crystal  system  method  electron affinity [eV]
ordered Hf0.5Ti0.5SSe  two-dimensional crystal, +1% uniaxial strain along a shortest lattice vector  HSE06 hybrid DFT  5.13
InS  two-dimensional crystal, +1.5% biaxial strain in its plane  MS2  4.42